First-principles data

HSE06 run on cubic CsAsN2 [Fd-3m] (remark: doubtful: two programs disagree under PBEsol) finished: V/N = 17 Å³ per atom